An oxygen interstitial next to substitutional sulfur (O_i–S_Ge) in Ge (at the measured lattice, charge +2, atom: Ge with 1 O at 1.76 Å, 2 Ge at 2.44 Å and 1 S at 2.45 Å, 1.8 Å from the defect) was studied in r²SCAN ΔSCF (remark: such values missed their lab check; one k-point can split like atoms by about 0.3 eV; less sure, as charge may have moved towards the hole; it made Ge-O's shifts about four times too small), where its ΔEB(Ge 2p) relative to the perfect crystal equals 1.35 eV.